Q: What does transition-state theory with Eckart tunneling on ωB97M-V//ωB97X-D3(BJ) give for the gas-phase ligand exchange Pt(MeCp)(CH3)3 + AlI3 → Pt(MeCp)(CH3)2I + Al(CH3)I2 (remark: not checked against measurements)?
A: The log10 per-collision reaction probability (HPL, 100 °C) is -13.8, the log10 per-collision reaction probability (HPL, 200 °C) is -12.4, the log10 per-collision reaction probability (HPL, 300 °C) is -11.5 and the log10 per-collision reaction probability (HPL, 400 °C) is -10.8.

Task: estimate the HSE06+rVV10 on r²SCAN+rVV10 geometries result for Pb (single atom) / free-standing pristine 1L 1T-PtSe2 (remark: not checked against measurements).
Answer: penetration barrier through the sheet from the landing site 2.83 eV and penetration barrier through the sheet from the most stable site 3.26 eV

Q: What does ωB97M-V//r²SCAN+rVV10 give for the etch step Cl2(g) → Cl (on 1 O and 1 Ti) + Cl (on 1 Ti) (Cl2 breaking its Cl-Cl bond) on tetragonal SrTiO3(001) (clean, TiO2-terminated) (periodic surface cell, 1.21 nm² in area) (remark: not checked against measurements; a lower path may exist)?
A: The intrinsic activation energy (relative to the adsorbed reactant) is 0.41 eV, the ΔE_TS (relative to the separated reactants) is 0.11 eV and the E_b,rev is 1.29 eV.

Task: estimate the r²SCAN with HSE06 band edges result for As on the F site (AsF) in alpha-calcium difluoride (dopant-favourable growth limit, (Δμ_As, Δμ_F) = (-0.06, -5.12) eV with respect to the elements) (remark: not checked against measurements).
Answer: charge-state +2 formation energy (E_F at the VB maximum) -4.64 eV, charge-state +1 formation energy (E_F at the VB maximum) 0.42 eV, charge-state 0 formation energy (E_F at the VB maximum) 5.91 eV, charge-state -1 formation energy (E_F at the VB maximum) 11.89 eV, charge-state -2 formation energy (E_F at the VB maximum) 18.82 eV and E_form (E_F at midgap) 4.80 eV

Q: What does r²SCAN+rVV10 give for wurtzite Al0.75Sc0.25N with Y on 8.33% of the cation sites ((0001) film at +3% biaxial strain, one quasi-random Al32Sc12Y4N48 cell)?
A: The effective CN of Al is 3.9, the mean bond length at Al sites is 1.931 Å, the effective CN of Y is 4.3, the mean bond length at Y sites is 2.242 Å, the effective CN of Sc is 4.1 and the mean bond length at Sc sites is 2.119 Å.

Task: estimate the r2SCAN result for a Zn atom (neighbours O at 1.89, 1.92, 2.00 and 2.01 Å; nearest metal In at 2.93 Å) in amorphous ternary oxide containing indium and zinc in a mole ratio of 5 to 1 (undefected host, quenched structure no. 2) (remark: not checked against measurements; a learned potential made the glass).
Answer: initial-state Zn 1s core-level shift (CLS) from the mean Zn binding energy in the defect-free film 0.02 eV

Task: estimate the scalar-relativistic MP2 result for an isolated system of one neutral chlorine atom and one neutral hafnium atom (lowest-lying state found, measured from the free-atom dissociation limit) (remark: not checked against measurements; lacks spin-orbit coupling, which matters here).
Answer: interaction potential at an internuclear distance of 1.6 Å 5.515 eV, interaction potential at an internuclear distance of 1.8 Å -1.253 eV and interaction potential at an internuclear distance of 2 Å -4.064 eV

Q: What does transition-state theory with Eckart tunneling on PW6B95-D3(BJ)//ωB97X-D3(BJ) give for the gas-phase reaction HfCp2Cl2 + cyclo[NHSiH2NHSiH2] → Hf(NHSiH2NHSiH2(cyclo[CHCHCHCHCH]))CpCl2 (second reactant: a molecular model of a silazane ring of two Si; surface modeled: silicon nitride) (remark: not checked against measurements; a structure keeps a stray imaginary mode)?
A: The log10 of the high-pressure-limit rate constant (cm³ molecule⁻¹ s⁻¹) at 100 °C is -30.0, the log10 of the high-pressure-limit rate constant (cm³ molecule⁻¹ s⁻¹) at 200 °C is -27.0, the log10 of the high-pressure-limit rate constant (cm³ molecule⁻¹ s⁻¹) at 300 °C is -25.1 and the log10 of the high-pressure-limit rate constant (cm³ molecule⁻¹ s⁻¹) at 400 °C is -23.7.

Q: What does r2SCAN give for Gd on Si's site in GeSi3 (P-4m2) (an ordered alloy, on the 2g site with 2 Si + 2 Ge neighbours at a mean 2.38 Å)?
A: The number of unpaired spins in the +1 charge state (4f electrons not counted) is 0.0, the number of unpaired spins in the 0 charge state (4f electrons not counted) is 1 and the number of unpaired spins in the -1 charge state (4f electrons not counted) is 0.0.

Task: estimate the r²SCAN+rVV10 result for the etch step (*N)2(*NH)SiF + H2O(g) → (*N)2SiF(OH)···*NH2 (H2O adding across the Si-N back bond (to *NH); biaxially strained by -4%) on β-Si3N4(0001) (NH2: 6.0 nm⁻², NH: 6.0 nm⁻²) (simulation box with 1.38 nm² in-plane area) (remark: this method missed its lab check on barriers).
Answer: energy barrier from the adsorbed reactants to the transition state 1.87 eV, ΔE_TS vs. isolated reactants 1.41 eV and E_a (reverse) 0.76 eV

Task: estimate the ωB97M-V without VV10//ωB97X-D3(BJ) result for gaseous HF (name: hydrogen fluoride).
Answer: μ 1.83 D

Task: estimate the RPBE result for the Σ7 (321)[-111] symmetric tilt grain boundary in L12 Al3Sc (remark: not checked against measurements).
Answer: grain boundary energy 0.938 J m⁻²

Q: What does transition-state theory with Eckart tunneling on PBE0-D3(BJ)//ωB97X-D3(BJ) give for the gas-phase ligand exchange Si(CH3)3(N(CH3)2) + SiH2Cl2 → SiCl(CH3)3 + SiH2ClN(CH3)2 (remark: not checked against measurements)?
A: The log10 of the high-pressure-limit rate constant (cm³ molecule⁻¹ s⁻¹) at 100 °C is -28.0, the log10 of the high-pressure-limit rate constant (cm³ molecule⁻¹ s⁻¹) at 200 °C is -25.6, the log10 of the high-pressure-limit rate constant (cm³ molecule⁻¹ s⁻¹) at 300 °C is -24.1 and the log10 of the high-pressure-limit rate constant (cm³ molecule⁻¹ s⁻¹) at 400 °C is -22.9.

Task: estimate the HSE06 on r²SCAN geometries result for an In atom (neighbours O at 2.05, 2.14, 2.14, 2.15, 2.44 and 2.54 Å; nearest metal Ga at 2.94 Å; 4.66 Å from the defect) at an O vacancy (charge +1; the missing O was bonded to 3 Ga; nearest metals Ga at 1.8 Å, Ga at 2.2 Å, Ga at 2.2 Å, Ga at 2.7 Å and Ga at 3.4 Å) in amorphous ternary oxide containing indium and gallium in a mole ratio of 1 to 5 (remark: a learned potential made the glass; this form is never the stable one in HSE06).
Answer: local s spin magnetization inside the PAW sphere 0.005 electrons, atomic p spin population (PAW sphere) 0.003 electrons and n_d↑ − n_d↓ in the atom's PAW sphere 0.002 electrons

Task: estimate the optB88-vdW//rev-vdW-DF2 result for the reaction CHCCHCHCHCHO* + O* → CHCCHCCHCHO* + OH* on Ru(0001) (remark: not checked against measurements).
Answer: reaction energy with each species adsorbed separately 0.45 eV

Task: estimate the r²SCAN+rVV10 result for the reaction PH3(g) + H* → PH2* + H2(g) (exchange with a surface group; the two bonds swap partners) at a surface Si atom on hydrogen-passivated silicon (001) 2×1 surface at −3.0% strain parallel to the surface (slab model with a 2.22 nm² lateral cell) (remark: not checked against measurements).
Answer: E_ads of the unreacted molecule (negative = bound) -0.16 eV, ΔE_rxn from the separated reactants to the separated products -0.28 eV, energy of the adsorbed products relative to the separated reactants, before desorption -0.28 eV and product desorption energy 0.01 eV